Computed values

Q: What does rev-vdW-DF2 give for CH3CCH adsorbed on Ir(100)?
A: The change in zero-point energy upon adsorption is 0.06 eV, the total net Bader charge summed over the adsorbate atoms is -0.28 e, the work function change upon adsorption at one adsorbate per 1.19 nm² is -0.50 eV and the maximum harmonic vibrational wavenumber of the adsorbate is 3023 cm^-1.

Q: What does rev-vdW-DF2 give for Al(Me-amd)(CH₃)₂ on the Al-terminated Ni₂Al₃(10-11) surface (Me-amd: N,N'-dimethylacetamidinate)?
A: The change in zero-point energy upon adsorption is 0.03 eV, the total net Bader charge summed over the adsorbate atoms is -1.68 e, the work function change upon adsorption at one adsorbate per 1.21 nm² is -0.13 eV and the maximum harmonic vibrational wavenumber of the adsorbate is 3007 cm^-1.

Q: What does rev-vdW-DF2 give for the CHCNH₂ adsorbate on the Co/Si-terminated CoSi₂(110) facet?
A: The change in zero-point energy upon adsorption is 0.11 eV, the total net Bader charge summed over the adsorbate atoms is -1.31 e, the work function change upon adsorption at one adsorbate per 1.21 nm² is -0.62 eV and the maximum harmonic vibrational wavenumber of the adsorbate is 3524 cm^-1.

Q: What does rev-vdW-DF2 give for the RuO₄ adsorbate on the Al/Ru-terminated RuAl(110) facet?
A: The change in zero-point energy upon adsorption is -0.03 eV, the total net Bader charge summed over the adsorbate atoms is -4.72 e, the work function change upon adsorption at one adsorbate per 1.01 nm² is -0.03 eV and the maximum harmonic vibrational wavenumber of the adsorbate is 487 cm^-1.